Crystal	Method	Remark	Log10 of an upper bound on the reaction probability per collision (100 °C, high-pressure limit)	Log10 of an upper bound on the reaction probability per collision (200 °C, high-pressure limit)	Log10 of an upper bound on the reaction probability per collision (300 °C, high-pressure limit)	Log10 of an upper bound on the reaction probability per collision (400 °C, high-pressure limit)
protolysis SnCl2 + CH3CH(CH3)OH → Sn(CH3CH(CH3)O)Cl + HCl (gas phase)	collision-limit rate theory on ωB97M-V//ωB97X-D3(BJ)	this method missed its lab check on rates; no saddle was found, and the real rate may be far lower	-8.0	-6.6	-5.8	-5.2
protolytic ligand substitution of InCl3(g) with HN(CH3)2(g) that produces In(N(CH3)2)Cl2(g) and releases HCl(g)	collision-limit rate theory on ωB97M-V//ωB97X-D3(BJ)	this method missed its lab check on rates; no saddle was found, and the real rate may be far lower; the pair may be trapped as a complex	-12.9	-10.4	-8.7	-7.6
protolysis SnCl2 + HN(CH3)2 → Sn(N(CH3)2)Cl + HCl (gas phase)	collision-limit rate theory on ωB97M-V//ωB97X-D3(BJ)	this method missed its lab check on rates; no saddle was found, and the real rate may be far lower	-11.4	-9.3	-7.9	-6.9
gas-phase formation of NbH4F and BH2F from NbH3F2 and BH3 via ligand exchange	collision-limit rate theory on ωB97M-V//ωB97X-D3(BJ)	not checked against measurements; no saddle was found, and the real rate may be far lower; one step's saddle wasn't found in DFT; the pair may be trapped as a complex	-10.0	-7.6	-6.1	-5.0
the gas-phase protolysis SnCl2 + H2O2 → Sn(OOH)Cl + HCl	collision-limit rate theory on ωB97M-V//ωB97X-D3(BJ)	this method missed its lab check on rates; no saddle was found, and the real rate may be far lower; a second search found a slower path, over a saddle	-7.5	-6.1	-5.2	-4.5